Crystal  System  Theory  Remark  Result
0.25 ML O(hcp)/Ru(0001)-(2×2)  Cl atom (bonded to Si, and to Ru of the surface) of intact adsorbed SiCl2, coverage 0.99 per nm²  r2SCAN on r2SCAN+rVV10 geometries  a bond of the surface opens  net Bader charge of the chlorine atom in the ground state -0.65 e; Bader charge on core-ionised Cl, counting the hole's positive charge -0.06 e; Bader electrons gained by the adsorbate upon core-hole creation (overestimates the charge transfer) 0.62
clean (110) surface of RuAl  Cl atom (bonded to Si, and to Ru of the surface; one of 2 alike) of intact adsorbed SiH2Cl2, coverage 1.00 per nm²  r2SCAN on r2SCAN+rVV10 geometries  at best metastable, as a reacted form is lower  net Bader charge of the chlorine atom in the ground state -0.75 e; Bader charge on core-ionised Cl, counting the hole's positive charge -0.15 e; Bader electrons gained by the adsorbate upon core-hole creation (overestimates the charge transfer) 0.47
bare Pnma-NiSi(010) (shortest cell edge along b)  Cl atom (bonded to Si, and to Si of the surface) of intact adsorbed SiMeCl3, coverage 0.89 per nm²  r2SCAN on r2SCAN+rVV10 geometries  the thin slab distorts; the surface is metastable, as it has a lower form; at best metastable, as a reacted form is lower  net Bader charge of the chlorine atom in the ground state -0.75 e; Bader charge on core-ionised Cl, counting the hole's positive charge -0.12 e; Bader electrons gained by the adsorbate upon core-hole creation (overestimates the charge transfer) 0.54
gaseous chloromethane (CH3Cl)  Cl atom (bonded to C), isolated molecule  r2SCAN on r2SCAN+rVV10 geometries  -  net Bader charge of the chlorine atom in the ground state -0.29 e; Bader charge on core-ionised Cl, counting the hole's positive charge 0.30 e
α-cristobalite SiO2(101) with 4.9 single silanols per nm²  Cl atom (in Cl3H2HfO3Ti; bonded to Ti; accepting an H bond from O; one of 3 alike) of the adsorbed product of the step Hf-O-H* + TiCl4 → Hf-O-TiCl3* + HCl (earlier: HfCl4 binds at O-H and loses Cl as HCl, then H2O replaces the grafted group's Cl with OH, releasing HCl (three times)), coverage 0.61 per nm²  r2SCAN on r2SCAN+rVV10 geometries  the product may have lower forms  net Bader charge of the chlorine atom in the ground state -0.61 e; Bader charge on core-ionised Cl, counting the hole's positive charge 0.07 e; Bader electrons gained by the adsorbate upon core-hole creation (overestimates the charge transfer) 0.08; initial-state Cl 2p3/2 CLS range over like atoms (max − min) 0.27 eV
bare Cu(111)  Cl atom (bonded to 3 Cu of the surface; one of 2 alike) of reacted SO2Cl2 (split into O2S (on Cu) and 2 × Cl (on Cu)), coverage 1.14 per nm²  r2SCAN on r2SCAN+rVV10 geometries  other products may be lower  net Bader charge of the chlorine atom in the ground state -0.54 e; Bader charge on core-ionised Cl, counting the hole's positive charge -0.02 e; Bader electrons gained by the adsorbate upon core-hole creation (overestimates the charge transfer) 0.62
am-Al2O3 with a surface OH concentration of 7.2 per nm²  Cl atom (bonded to Si; Cl-Si 2.08 Å) of intact adsorbed SiMeCl3, coverage 0.90 per nm²  r2SCAN on r2SCAN+rVV10 geometries  one small patch, and a learned potential made the glass; the surface is metastable, as it has a lower form; at best metastable, as a reacted form is lower; a bond of the surface opens  net Bader charge of the chlorine atom in the ground state -0.76 e; Bader charge on core-ionised Cl, counting the hole's positive charge -0.01 e; Bader electrons gained by the adsorbate upon core-hole creation (overestimates the charge transfer) 0.09
bare Al(111)  Cl atom (bonded to Al) of intact adsorbed AlCl3, coverage 0.91 per nm²  r2SCAN on r2SCAN+rVV10 geometries  -  net Bader charge of the chlorine atom in the ground state -0.81 e
hydroxyl-covered monoclinic ZrO2(-111) with a bridging OH density of 4.5 × 10¹⁴ cm⁻²  Cl atom (in Cl2HSi; bonded to Si, and to Zr of the surface) of reacted SiHCl3 (split into Cl2HSi (on O and Zr) and Cl (on Zr)), coverage 0.75 per nm²  r2SCAN on r2SCAN+rVV10 geometries  other products may be lower  net Bader charge of the chlorine atom in the ground state -0.76 e; Bader charge on core-ionised Cl, counting the hole's positive charge -0.02 e; Bader electrons gained by the adsorbate upon core-hole creation (overestimates the charge transfer) 0.19
clean Co(0001)  Cl atom (bonded to 3 Co of the surface; one of 2 alike) of the adsorbed product of the step MoCl4* → MoCl3* + Cl* (earlier: MoCl5 dissociates at its bond to Cl), coverage 1.19 per nm²  r2SCAN on r2SCAN+rVV10 geometries  the product may have lower forms  net Bader charge of the chlorine atom in the ground state -0.52 e; Bader charge on core-ionised Cl, counting the hole's positive charge -0.03 e; Bader electrons gained by the adsorbate upon core-hole creation (overestimates the charge transfer) 0.63
clean Rh(111)  Cl atom (in BCl2; bonded to B, and to Rh of the surface; one of 2 alike) of reacted BCl3 (split into BCl2 (on Rh) and Cl (on Rh)), coverage 1.01 per nm²  r2SCAN on r2SCAN+rVV10 geometries  other products may be lower  net Bader charge of the chlorine atom in the ground state -0.63 e; Bader charge on core-ionised Cl, counting the hole's positive charge -0.06 e; Bader electrons gained by the adsorbate upon core-hole creation (overestimates the charge transfer) 0.69; initial-state Cl 2p3/2 CLS range over like atoms (max − min) 0.11 eV
bare Pt(111)  Cl atom (in Cl2MoO; bonded to Mo; one of 2 alike) of the adsorbed product of the step MoO2Cl2 → MoOCl2* + O*, coverage 0.94 per nm²  r2SCAN on r2SCAN+rVV10 geometries  the program warned about the relaxation's electronic state; the product may have lower forms  net Bader charge of the chlorine atom in the ground state -0.45 e; Bader charge on core-ionised Cl, counting the hole's positive charge 0.04 e; Bader electrons gained by the adsorbate upon core-hole creation (overestimates the charge transfer) 0.75